Calculated properties

dication [Ru(NH3)5(H2O)]²⁺ in water, octahedral, singlet by B3LYP-D4/C-PCM with 12 explicit outer waters → mean bond length from Ru to ammonia 2.143 Å, mean bond length from Ru to water 2.211 Å, number of hydrogen bonds donated to the outer waters 9, number of hydrogen bonds accepted from the outer waters 1
Y + Sn system (two neutral atoms in free space), lowest electronic state found, relative to the separate atoms by scalar-relativistic ωB97M-V (remark: not checked against measurements) → interaction energy (1.3 Å apart) 72.50 eV, interaction energy (1.4 Å apart) 49.73 eV, interaction energy (1.5 Å apart) 33.87 eV, interaction energy (1.6 Å apart) 22.84 eV, interaction energy (1.8 Å apart) 9.974 eV, interaction energy (2 Å apart) 3.781 eV
H + Pt system (two neutral atoms in free space), lowest electronic state found, relative to the separate atoms by scalar-relativistic CCSD(T) (remark: not checked against measurements) → interaction energy (0.3 Å apart) 517.0 eV, interaction energy (0.35 Å apart) 355.7 eV, interaction energy (0.4 Å apart) 251.3 eV
clean Si(111)-2×2 adatom surface, reaction Si2H6(g) → Si2H5* + H* (dissociative adsorption; Si2H5 goes to the Si rest atom and H to the Si adatom) at an adatom and the nearest rest atom (bare Si and bare Si), 1.54 nm² cell by transition-state theory on rev-vdW-DF2//r²SCAN+rVV10 (remark: r2SCAN+rVV10 missed its lab check on barriers; a lower path may exist) → log10 of the rate constant of crossing the barrier in s⁻¹ (from the adsorbed state, 800 °C) 9.3, log10 of the rate constant of crossing the barrier in s⁻¹ (from the adsorbed state, 1000 °C) 9.7
the reaction (EtCp)* → cyclo[C(CHCH3)CHCHCHCH]* + H* on Ni(111) by rev-vdW-DF2 (remark: this method missed its lab check) → activation barrier from the adsorbed reactant 0.35 eV
methylated amorphous SiO2 with 2.8 Si-CH3/nm² and 1.4 OH/nm² (model of SiOCH), reaction [C4H7O2]* + Ru(tmm)(CO)3 → [C4H7O2]Ru(tmm)(CO)2* + CO (Ru(tmm)(CO)3 = tricarbonyl(trimethylenemethane)ruthenium) at a full inhibitor layer of butanoic acid (bound by nPrCOOH + OH* → C4H7O2* + H2O; 0.7 per nm²), 1.45 nm² cell by optB88-vdW//r²SCAN+rVV10 (remark: not checked against measurements; an unconfirmed saddle; one patch of a glass that a learned potential made; the slab may have a lower form) → transition-state energy (relative to the separated reactants) 1.17 eV, activation barrier (from the adsorbed state) 1.90 eV
zincite (ZnO), Zr_Zn, charge +2 by HSE06 → on-site force constant of Zr (softest direction) 25.6 eV/Å², on-site force constant of Zr (intermediate direction) 31.8 eV/Å², on-site force constant of Zr (stiffest direction) 31.8 eV/Å²
Al3Ti (space group I4/mmm, no. 139), Ti_i, Ti-Al dumbbell on Al's site, oriented about ⟨001⟩, D022 structure by RPBE + dilute-defect thermodynamics (remark: not checked against measurements) → effective (Arrhenius) formation energy at 300 °C (stoichiometric crystal) 4.37 eV, effective (Arrhenius) formation energy at 300 °C (0.2 at.% excess Al) 5.28 eV, effective (Arrhenius) formation energy at 300 °C (0.2 at.% excess Ti) 3.44 eV
clean (110) surface of RuAl, O atom (bonded to S, and to Ru of the surface) of intact adsorbed SOCl2, coverage 1.00 per nm² by r²SCAN ΔSCF on r²SCAN+rVV10 geometries (remark: not checked against measurements; partly dissociated, with a bond stretched by over 18%; at best metastable, as a reacted form is lower) → core-level O 1s binding-energy shift (relative to O bonded to S in gaseous SOCl2, after adding the adsorbate-free surface's work function) -3.54 eV, initial-state part of the O 1s shift (relative to O bonded to S in gaseous SOCl2, after adding the adsorbate-free surface's work function) -0.26 eV, final-state (screening) part of the O 1s shift (relative to O bonded to S in gaseous SOCl2, after adding the adsorbate-free surface's work function) -3.28 eV
gas-phase dissociation SiCl(OMe)2 → Si(OMe)2 + Cl by B2GP-PLYP-D3(BJ)//ωB97X-D3(BJ) (remark: not checked against measurements) → bond dissociation energy at 0 K 2.72 eV
charge-compensated Fe-doped tetragonal ZrO2 (P42/nmc) with Fe on 18.8% of cation sites and vacancies on 4.69% of O sites, stress-free, one quasi-random Zr26Fe6O61 cell by r²SCAN+rVV10 (remark: this method missed its lab check; the tetragonal cell is distorted, and is tetragonal only on average) → mean static permittivity (at fixed strain) 35.0, lowest principal static permittivity (at fixed strain) 25.0, middle principal static permittivity (at fixed strain) 35.7, highest principal static permittivity (at fixed strain) 44.2
the gas-phase dissociation Te(CF3)2⁻ → Te(CF3)⁻ + CF3 by ωB97M-V//ωB97X-D3(BJ) (remark: not checked against measurements) → dissociation energy at 0 K 0.79 eV